| Formula | Symmetry | Case | Functional | Result |
|---|---|---|---|---|
| ZrSiO₄ | I4₁/amd, #141 | Si-site Rh (Rh_Si) | DD-RSH-CAM | shortest Rh–O bond length, q = -4 1.97 angstrom; off-centre displacement of the Rh atom at charge -4 0.83 angstrom; shortest Rh–O bond length, q = -5 1.97 angstrom; off-centre displacement of the Rh atom at charge -5 0.90 angstrom |
| rhombohedral YOF | R-3m, #166 | Y-site Rh (Rh_Y) | DD-RSH-CAM | shortest Rh–O bond length, q = +3 1.73 angstrom; off-centre displacement of the Rh atom at charge +3 0.25 angstrom; shortest Rh–O bond length, q = +2 1.79 angstrom; off-centre displacement of the Rh atom at charge +2 0.31 angstrom; shortest Rh–O bond length, q = +1 1.87 angstrom; off-centre displacement of the Rh atom at charge +1 0.30 angstrom |